We ran MS1 on Pb-site In in RbPb2Br5 in Fmmm (1 in every 8 substituted) and found that its net magnetic moment of the simulation cell (spin only) is 1.001 Bohr magnetons and its largest atomic spin magnetic moment is 0.390 Bohr magnetons.

We ran rVV10 on a neutral I vacancy defect in ordered MnClBr0.5I0.5 in Cm (24-atom host supercell) (remark: doubtful) and found that its net magnetic moment of the simulation cell (spin only) is 0.264 Bohr magnetons and its largest atomic spin magnetic moment is 4.452 Bohr magnetons.

When Mg-site Ni in ilmenite-type MgGeO3 in R-3 (1 in every 8 substituted) is calculated with WC, the net magnetic moment of the simulation cell (spin only) is 2 Bohr magnetons and the largest atomic spin magnetic moment is 1.580 Bohr magnetons.

When Cs-site Ba in ordered Cs0.5Rb0.5ZnP in P-3m1 (1 in every 4 substituted) is calculated with rev-vdW-DF2 (remark: doubtful), the net magnetic moment of the simulation cell (spin only) is 0.202 Bohr magnetons and the largest atomic spin magnetic moment is 0.014 Bohr magnetons.

We ran PBEsol+D3(BJ) on a neutral Ba vacancy defect in NaBaBO3 in C2/m (48-atom host supercell) and found that its net magnetic moment of the simulation cell (spin only) is 1.999 Bohr magnetons and its largest atomic spin magnetic moment is 0.155 Bohr magnetons.

We ran HLE17 on Cu-site vanadium in CuSiO3 in Pmma (V doping level: 12.5%) (remark: not the ground state; doubtful) and found that its net magnetic moment of the simulation cell (spin only) is 0.056 Bohr magnetons and its largest atomic spin magnetic moment is 1.926 Bohr magnetons.

We ran PBEsol+SOC on a neutral H vacancy defect in VTe2H in R3m (28-atom host supercell) and found that its net magnetic moment of the simulation cell (spin only) is 0.996 Bohr magnetons, its largest atomic spin magnetic moment is 0.309 Bohr magnetons and its largest orbital moment magnitude on any atom is 0.014 Bohr magnetons.

We ran HISS on Mn-site Ti in a sheet of MnAsSe4 (Ti doping level: 25%) and found that its net magnetic moment of the simulation cell (spin only) is 7.998 Bohr magnetons and its largest atomic spin magnetic moment is 3.533 Bohr magnetons.

When a neutral F vacancy defect in CsHgAlF6 in P312 (27-atom host supercell) is calculated with r²SCAN, the net magnetic moment of the simulation cell (spin only) is 1 Bohr magnetons and the largest atomic spin magnetic moment is 0.293 Bohr magnetons.

We ran HISS on Ti-site Gd (12-fold site) in Ti5Te4 in I4/m (1 in every 15 substituted) and found that its net magnetic moment of the simulation cell (spin only) is 12.95 Bohr magnetons and its largest atomic spin magnetic moment is 7.556 Bohr magnetons.

When a neutral Ac vacancy defect in LiAcSbH in P3m1 (32-atom host supercell) is calculated with r2SCAN+D4 (remark: doubtful), the net magnetic moment of the simulation cell (spin only) is 0.000 Bohr magnetons and the largest atomic spin magnetic moment is 0.000 Bohr magnetons.

We ran PBEsol on Ge-site Ga (site 2 of 3) in Ge3Zr2TiO9 in P3 (1 in every 9 substituted) and found that its net magnetic moment of the simulation cell (spin only) is 1 Bohr magnetons and its largest atomic spin magnetic moment is 0.208 Bohr magnetons.

When S-site I in a sheet of GaSF (1 in every 12 substituted) is calculated with PBEsol (remark: doubtful), the net magnetic moment of the simulation cell (spin only) is 0.456 Bohr magnetons and the largest atomic spin magnetic moment is 0.011 Bohr magnetons.

We ran B1WC on Hf substituting for V in Na2NbVS4 in P-6m2 (1 in 4) (remark: doubtful) and found that its net magnetic moment of the simulation cell (spin only) is 0.500 Bohr magnetons and its largest atomic spin magnetic moment is 0.096 Bohr magnetons.

When O-site N (site 2 of 5) in SiO2 in Cmc2_1 (1 in every 16 substituted) is calculated with LDA, the net magnetic moment of the simulation cell (spin only) is 1 Bohr magnetons and the largest atomic spin magnetic moment is 0.524 Bohr magnetons.

We ran LDA on a neutral Cd vacancy in CdSnAs2 in P-4m2 (32-atom cell) (remark: doubtful) and found that its net magnetic moment of the simulation cell (spin only) is 0.485 Bohr magnetons and its largest atomic spin magnetic moment is 0.041 Bohr magnetons.

We ran PBEsol+D3 on a neutral P-on-Ga antisite (site 1 of 2) in famatinite-type InGa3P4 in I-42m (32-atom cell) (remark: doubtful) and found that its net magnetic moment of the simulation cell (spin only) is 0.220 Bohr magnetons and its largest atomic spin magnetic moment is 0.036 Bohr magnetons.

When Cd-site Ag (site 2 of 3) in ordered Mg0.125Cd0.875S in P3m1 (1 in every 14 substituted) is calculated with r²SCAN (remark: doubtful: the moment doesn't fit the electron count, so bands are partly filled on this k-mesh), the net magnetic moment of the simulation cell (spin only) is 0.816 Bohr magnetons and the largest atomic spin magnetic moment is 0.165 Bohr magnetons.

When Se-site As (site 5 of 8) in ordered Ga0.75Al0.25Se in P3m1 (1 in every 24 substituted) is calculated with r2SCAN0 (remark: doubtful), the net magnetic moment of the simulation cell (spin only) is 0.500 Bohr magnetons and the largest atomic spin magnetic moment is 0.152 Bohr magnetons.

We ran N12 on a neutral Ge vacancy (site 5 of 12) in SnGe12Si3 in P3m1 (64-atom cell) (remark: doubtful) and found that its net magnetic moment of the simulation cell (spin only) is 0.213 Bohr magnetons and its largest atomic spin magnetic moment is 0.036 Bohr magnetons.

We ran B3PW91 on O-site F (site 8 of 8) in MgSn3Zn4O8 in Pm (1 in every 16 substituted) (remark: doubtful) and found that its net magnetic moment of the simulation cell (spin only) is 0.500 Bohr magnetons and its largest atomic spin magnetic moment is 0.043 Bohr magnetons.

When Mo-site Nb in wolframite-type NiMoO4 in P2/c (1 in every 4 substituted) is calculated with SOGGA11, the net magnetic moment of the simulation cell (spin only) is 7.032 Bohr magnetons and the largest atomic spin magnetic moment is 1.476 Bohr magnetons.

When a neutral He interstitial defect in Mg2CuAs2O8 in P-1 (26-atom host supercell) is calculated with SOGGA, the net magnetic moment of the simulation cell (spin only) is 1.999 Bohr magnetons and the largest atomic spin magnetic moment is 0.611 Bohr magnetons.

We ran TASK on Br-site Te (site 2 of 2) in FeZrBr6 in C2/m (1 in every 24 substituted) and found that its net magnetic moment of the simulation cell (spin only) is 1 Bohr magnetons.

We ran r²SCAN on N-site O in Ba4N2FBr in R-3m (1 in every 8 substituted) (remark: doubtful) and found that its net magnetic moment of the simulation cell (spin only) is 0.000 Bohr magnetons and its largest atomic spin magnetic moment is 0.000 Bohr magnetons.

When the neutral P self-interstitial in ordered AlP0.125As0.875 in R3 (64-atom host supercell) is calculated with r2SCAN+D3(BJ), the net magnetic moment of the simulation cell (spin only) is 1 Bohr magnetons and the largest atomic spin magnetic moment is 0.226 Bohr magnetons.

We ran r²SCAN on Zn-site Ni in kesterite Cu2ZnGeTe4 (1 in every 4 substituted) (remark: doubtful: the moment doesn't fit the electron count, so bands are partly filled on this k-mesh) and found that its net magnetic moment of the simulation cell (spin only) is 1.178 Bohr magnetons and its largest atomic spin magnetic moment is 0.647 Bohr magnetons.

We ran PBEsol on Ba-site Sr (site 2 of 2) in Ba2MnO3 in C2/c (1 in every 8 substituted) (remark: not the ground state) and found that its net magnetic moment of the simulation cell (spin only) is 20 Bohr magnetons and its largest atomic spin magnetic moment is 3.796 Bohr magnetons.

When Co-site Mg in olivine CoPO4 (1 in every 8 substituted) is calculated with r2SCAN+rVV10 (remark: not the ground state), the net magnetic moment of the simulation cell (spin only) is 29 Bohr magnetons and the largest atomic spin magnetic moment is 3.095 Bohr magnetons.

When Mg-site Nb in chalcopyrite MgSiP2 (1 in every 10 substituted) is calculated with mBJ, the net magnetic moment of the simulation cell (spin only) is 1 Bohr magnetons and the largest atomic spin magnetic moment is 0.697 Bohr magnetons.

When Zr substituting for La in KLaTi2O6 in Imm2 (1 in 4) is calculated with PBEsol (remark: doubtful), the net magnetic moment of the simulation cell (spin only) is 0.198 Bohr magnetons and the largest atomic spin magnetic moment is 0.021 Bohr magnetons.

We ran r²SCAN on Ag-site Pb in Ag3VS3Se in R3m (1 in every 12 substituted) and found that its net magnetic moment of the simulation cell (spin only) is 1 Bohr magnetons and its largest atomic spin magnetic moment is 0.955 Bohr magnetons.